## TiBrCl2 in P1
r2SCAN+D3(BJ)-ATM results
volume: 25.2 Å³ per atom